DFT results

We ran r2SCAN on the Hᵢ–Sr_La complex in rhombohedral perovskite lanthanum aluminum oxide (charge 0, atom: Sr with 1 H at 2.27 Å, 12 O at 2.53 to 2.97 Å and 1 Al at 3.13 Å, part of the defect) and found that its ground-state q_Bader(Sr) is 1.59 e.